At the HSE06 hybrid DFT level, the Zr–Li complex (Zr_{Si}–Li_{i}) in α-quartz SiO2 in No. 154 (N↑ − N↓ equivalent to 1 μB at q = 0 and 0 μB at q = -1) (remark: a lower electronic state was found; such values missed their lab check) shows a Franck–Condon relaxation energy in charge state 0 after a vertical transition from charge state -1 of 3.59 eV and a Franck–Condon relaxation energy in charge state -1 after a vertical transition from charge state 0 of 2.48 eV.

At the HISS level, the vacancy–F complex (V_{Si}–F_{i}) in 4H-SiC in No. 186 (at a cubic (k) Si lattice site, total spin moment 2 μB in the -1 charge state and 1 μB in the -2 charge state) (remark: the spin is unsure; such values missed their lab check) shows a Franck–Condon relaxation energy in charge state -1 after a vertical transition from charge state -2 of 0.48 eV, a S (q = -1, from the q = -2 geometry) of 8.8, an effective vibrational quantum ħΩ at charge -1 along the generalized coordinate Q between charge states -1 and -2 of 48 meV, a Franck–Condon relaxation energy in charge state -2 after a vertical transition from charge state -1 of 0.50 eV, a S (q = -2, from the q = -1 geometry) of 9.1 and an effective vibrational quantum ħΩ at charge -2 along the generalized coordinate Q between charge states -1 and -2 of 49 meV.